With r2SCAN on HSE06 geometries, we obtain for a vacancy–H defect pair (V(Si)–H(i)) in zincblende Si0.5Ge0.5 (ordered alloy, q = 0, S = 1/2, near-Cs symmetry) a N↑ − N↓ summed over all Ge atoms of 0.67 electrons, a N↑ − N↓ summed over all H atoms of 0.04 electrons and a N↑ − N↓ summed over all Si atoms of 0.29 electrons.

With HSE06 hybrid DFT, we obtain for an O vacancy in quartz-type germanium oxide (defect charge +1, electron spin 1/2, point symmetry ~C1) (remark: this charge is never the stable one) a N↑ − N↓ summed over all Ge atoms of 0.64 electrons and a N↑ − N↓ summed over all O atoms of 0.36 electrons.

With DD-PBE0 on HSE06 geometries, we obtain for a Ge–vacancy defect pair (Ge(Si)–V(Si)) in beta-trisilicon tetranitride (defect charge -1, electron spin 1/2, point symmetry ~C1) a N↑ − N↓ summed over all Ge atoms of 0.00 electrons, a N↑ − N↓ summed over all N atoms of 0.98 electrons and a N↑ − N↓ summed over all Si atoms of 0.02 electrons.